First-principles data

Ba3 Ga2 Ge4 in P31m by r2SCAN -> logarithmic moment ω_log of the Eliashberg spectral function at the r2SCAN level 8.2 meV, λL (clean limit, r2SCAN) 91 nm, intrinsic coherence length ξ0 from r²SCAN 50 nm, Fermi-surface variation of the superconducting energy gap Δ calculated with r2SCAN 49 %, twice the first moment of the Eliashberg function α²F(ω) in r2SCAN 108 meV²
Hf5 N6 Nb1 in C2/m by r2SCAN -> logarithmic moment ω_log of the Eliashberg spectral function at the r2SCAN level 17.0 meV, λL (clean limit, r2SCAN) 49 nm, intrinsic coherence length ξ0 from r²SCAN 35 nm, Fermi-surface variation of the superconducting energy gap Δ calculated with r2SCAN 53 %, twice the first moment of the Eliashberg function α²F(ω) in r2SCAN 1040 meV²
Al1 Nb6 Ta1 in R-3m by r2SCAN -> logarithmic moment ω_log of the Eliashberg spectral function at the r2SCAN level 15.0 meV, λL (clean limit, r2SCAN) 52 nm, intrinsic coherence length ξ0 from r²SCAN 28 nm, Fermi-surface variation of the superconducting energy gap Δ calculated with r2SCAN 19 %, twice the first moment of the Eliashberg function α²F(ω) in r2SCAN 292 meV², clean-limit depairing current density 135 MA/cm²
N5 Ta1 Ti4 in I4/m by r2SCAN -> logarithmic moment ω_log of the Eliashberg spectral function at the r2SCAN level 27.2 meV, λL (clean limit, r2SCAN) 38 nm, intrinsic coherence length ξ0 from r²SCAN 30 nm, Fermi-surface variation of the superconducting energy gap Δ calculated with r2SCAN 35 %, twice the first moment of the Eliashberg function α²F(ω) in r2SCAN 1184 meV²